Crystal & Space group & Case & Method & Lowest optical phonon frequency at Γ (imaginary shown as negative) [cm-1] \\
\hline
La3YAl4O12 & Im-3m, cubic & at 3 GPa & PET-OMat-S (machine-learned potential) & -130.3 \\
Ga5P3As2 & Cm, monoclinic & - & GFN1-xTB (tight binding) & 61.42 \\
AuNi2Sn & Fm-3m & - & SevenNet-l3i5 (machine-learned potential) & 102.0 \\
GaInNAs & P3m1, trigonal & - & PET-MAD-S 1.6 (machine-learned potential) & 77.92 \\
Ti2MnFe & P4/mmm, tetragonal & ε_biax = +2.25% in the (001) plane, all other strains zero & DFT-PBE & 147.0 \\
ThOs2B2 & Fddd, orthorhombic & +1.5% biaxial strain parallel to (010) & DFT-PBEsol & 60.82 \\
diantimony tritelluride (Sb2Te3) & - & nanosheet, in-plane ε_xx = ε_yy = +1% & DFT-r2SCAN & 44.57 \\
GaAlAs2 & P3m1, trigonal & - & PET-OMat-S (machine-learned potential) & 63.43 \\